First-principles data

Calculations on a rhenium-on-titanium substitution (Re$_{Ti}$) in ramsdellite titanium dioxide (space group #62) (1 in every 8 substituted) with HSE06 yield a computed largest eigenvalue gap in the neighborhood of the Fermi level of 2.066 eV, a computed occupied-unoccupied gap of 2.066 eV, a total magnetic moment per cell of 3 μB and a maximum local spin moment of 1.681 μB. Experimentally, undoped TiO2 (phase not stated) has a band gap of 3.2 eV (bulk).
Calculations on a neutral yttrium-site vacancy (V$_{Y}$) (3-fold site) in As1 Ni2 Y5 (space group #69) (32-atom supercell) with PBEsol yield a density of states N(E) averaged over approximately E$_F$ ± 0.4 eV of 0.891 states/eV per atom.
With mBEEF, we obtain for N2 Te1 U2(101) (space group #139) (film 11.0 angstroms in thickness) a density of states N(E) averaged over approximately E$_F$ ± 0.2 eV of 0.892 states/eV per atom, a spin polarization near the Fermi level of 100 % and a maximum local spin moment of 2.047 μB.
Calculations on a tin-on-niobium substitution (Sn$_{Nb}$) in orthorhombic potassium niobate (1 in every 8 substituted) with HSE06 (remark: doubtful) yield a total magnetic moment per cell of 0.991 μB.
With HSE06, we obtain for Mg1 O4 Sn1 Zn2(010) (space group #8) (film 8.4 angstroms in thickness) a conduction band minimum below the vacuum level of 2.64 eV.
With r2SCAN, we obtain for the (11-20) surface of WTiSiC3 (space group P3m1) (9.5 Å film) a workfunction of 4.11 eV.
With PBEsol, we obtain for B1 Ti1 Zr1 (space group #8) an incompressibility of 139 GPa.
Calculations on Al2 Au5 Zn2 (space group #12) with PBEsol yield a computed energy gap of 0.00 eV.
Calculations on Br2 Cl2 Cs2 Pb1(100) (space group #139) (film 5.6 angstroms in thickness) with HISS yield a computed energy gap of 4.73 eV.
With rVV10, we obtain for Pt1 Te1 (space group #166) a density of states N(E) averaged over approximately E$_F$ ± 0.4 eV of 0.510 states/eV per atom.
With HSE06, we obtain for Cs1 K1 Li1 Sb1 (space group #11) an average bond length from K to its 13 closest atoms of 4.022 Å and an average bond length from Cs to its 13 closest atoms of 4.032 Å.
With HSE06+D3(BJ), we obtain for P substituting for Se (site 1 of 2) in 4Hb-TaSe2 (space group P63/mmc) (1 in 24) a substitution energy of 0.87 eV.
Calculations on a neutral strontium-site vacancy (V$_{Sr}$) in strontium disilicide (SrSi$_2$) (space group #166) (24-atom supercell) with r2SCAN yield a mean radial shift ⟨Δr⟩ of the defect's first neighbours (negative if inward) of -0.022 Å and a displacement d$_{max}$ of the most displaced host atom of 0.119 Å.
Calculations on Al3 Co2 Pd1(110) (space group #123) (film 7.9 angstroms in thickness) with HSE12s yield a computed energy gap of 0.00 eV.
Calculations on Mo3 S2 Te6 W1 (space group #6) with r2SCAN+SOC yield a density of states N(E) averaged over approximately E$_F$ ± 0.4 eV of 0.304 states/eV per atom.
With PBEsol, we obtain for Ag1 F4 Pd1(001) (space group #14) (film 11.2 angstroms in thickness) a computed minimum vertical band gap of 0.273 eV.
With r2SCAN, we obtain for Ba2LaPd4Sn3 (space group P-4m2) a unit-cell parameter a of 4.806 Å and a lattice parameter c of 11.19 Å.
With PBEsol+SOC, we obtain for a palladium-on-rhodium substitution (Pd$_{Rh}$) in Ca1 Mg8 Rh4 (space group #139) (25% Pd-doped) (remark: doubtful: the average over energy may be far from the value at the Fermi level itself, and can even change the other way) a density of states N(E) averaged over approximately E$_F$ ± 0.4 eV of 0.464 states/eV per atom.
Calculations on Sr substituting for La in LaNi2In (space group P63/mmc) (1 in 8) with PBEsol (remark: doubtful) yield a substitution energy of 0.77 eV.
With r2SCAN, we obtain for Ni2 Pt1 Zn3 Zr3 (space group #157) a density of states N(E) averaged over approximately E$_F$ ± 0.4 eV of 0.664 states/eV per atom.
Calculations on a neutral chlorine-site vacancy (V$_{Cl}$) in Au1 Cl1 Rb2 (space group #166) (28-atom supercell) with r2SCAN yield a mean radial shift ⟨Δr⟩ of the defect's first neighbours (negative if inward) of 0.135 Å and a displacement d$_{max}$ of the most displaced host atom of 0.145 Å.
Calculations on Al3PAsSb (space group C222) with PET-MAD-S 1.6 (machine-learned potential) yield a shear modulus (VRH average) of 36.76 GPa, a Young's modulus (Voigt–Reuss–Hill average) of 92.60 GPa, a VRH Poisson's ratio of 0.259 and a theoretical Vickers hardness (H$_v$, empirical model) of 5.551 GPa.
With LDA, we obtain for Ge1 Sc1 Te4 (space group #36) (remark: doubtful: it includes the strain energy of another functional's geometry) a ΔH$_f$ of -0.50 eV per atom.
Calculations on a tungsten-on-titanium substitution (W$_{Ti}$) in C1 Fe3 Ti1 (space group #221) (1 in every 8 substituted) with rMS-RPBEl yield a density of states N(E) averaged over approximately E$_F$ ± 0.4 eV of 0.575 states/eV per atom.
Calculations on Sb substituting for Hf in CaLa2HfO6 (space group R3) (1 in 4) with r2SCAN+D3(BJ)-ATM yield a total magnetic moment per cell of 1 μB and a maximum local spin moment of 0.176 μB.
Calculations on Ga2 Sn1 Te1(110) (space group #122) (film 13.1 angstroms in thickness) with WC (remark: doubtful: it includes the strain energy of another functional's geometry) yield an E$_{surf}$ of 0.49 J/m².
Calculations on a neutral C interstitial in SiO2 (space group P1) (24-atom cell, O-rich) with WC (remark: doubtful: it includes the strain energy of another functional's geometry) yield a ΔE$_f$ of 4.12 eV.
Calculations on Li1 Pb1 Rh1 Ti1 (space group #216) with HSE06 yield a median photon energy of the optical transitions of 3.401 eV.
Calculations on the (100) surface of Mg3SSe2 (space group Immm) (7.6 Å film) with PBEsol yield a conduction band minimum below the vacuum level of 3.71 eV.
Calculations on Mo4 Ni1 Ta5(101) (space group #123) (film 9.4 angstroms in thickness) with r2SCAN+rVV10 yield a density of states N(E) averaged over approximately E$_F$ ± 0.2 eV of 0.936 states/eV per atom.
Calculations on an arsenic-on-sulfur substitution (As$_{S}$) (site 1 of 3) in Pt1 S6 Ta2 (space group #12) (1 in every 18 substituted) with rVV10 yield a substitution energy of 1.66 eV.
With r2SCAN, we obtain for Al3GaP3Sb (space group Amm2) a ΔH$_f$ of -0.53 eV per atom.